Calculated properties

Sr₂AuTe(101̄4) slab in R3̄m by r2SCAN+rVV10 -> surface energy 0.5 J m⁻²
GdIn₃O₆ in Ia3̄ by r2SCAN (remark: the magnetic order is undecided) -> maximum local moment m_max 6.85 μB, μ_0M_s 0.59 T, energy advantage of parallel spin alignment over the best alternative arrangement 0.0 meV per magnetic atom